First-principles data

Ti₃NbAl₆Pt₆ in #25 by PET-OMAD-S (machine-learned potential) => shear sound speed (polycrystalline) 2.657 km s⁻¹, Debye temperature ΘD from the average sound velocity 356.9 K
Sc₄Zr₂Al₂SiC in #139 by LDA (remark: doubtful: it includes the strain energy of another functional's geometry) => formation energy -0.3 eV/atom